Task: estimate the B3LYP result for Ba₂TiSnO₆ in P4/mmm, #123 (+3% biaxial strain in the (110) plane).
Answer: computed smallest direct gap 4.279 eV

Q: What does GFN1-xTB (tight binding) give for MoSi4C5 in P3m1 (remark: without LO-TO splitting)?
A: The top zone-centre optical mode is 764 cm⁻¹.